First-principles data

According to PBEsol, Mg$_{2}$HfGeO$_{6}$ in R3 (R3 chemical order, 100% hetero-pairs) has an energy relative to the R3 order with 46% unlike pairs of -1.248 meV/atom.